First-principles data

amorphous SiO2 with 4.1 F per nm², etch step (*O)2SiF2 + ClF3(g) → (*O)SiF3 + *OClF2 (ClF3 breaking the Si-O back bond; once the site has reacted with 1 HF), at the Si that starts bonded to F at 1.56, F at 1.57, O at 1.60 and O at 1.60 Å, whose 1.60 Å bond breaks, 1.45 nm² cell by HSE06-D3(BJ)//r²SCAN+rVV10 (remark: r2SCAN+rVV10 missed its lab check on barriers; a lower path may exist; one patch of a glass that a learned potential made; one site of one small amorphous model; the surface is metastable, as it has a lower form) → activation energy from the adsorbed state 0.78 eV, ΔETS vs. isolated reactants 0.51 eV, reverse activation energy 0.77 eV, effective activation energy Ea,eff (greatest rise from any state to any later state) 0.78 eV
β-Si3N4(0001) with NH2 at 6.0 × 10¹⁴ cm⁻² and NH at 6.0 × 10¹⁴ cm⁻², reaction N-H* + BMe3 → N-BMe2* + CH4 (first ligand exchange), periodic cell with a 1.50 nm² cross section by HSE06-D3(BJ)//r²SCAN+rVV10 (remark: r2SCAN+rVV10 missed its lab check on barriers) → activation energy from the adsorbed state 1.55 eV, ΔETS (vs. separated reactants) 0.60 eV, reverse activation energy relative to the adsorbed products 2.19 eV, overall energy barrier including desorption (largest rise from any state to a subsequent one) 1.55 eV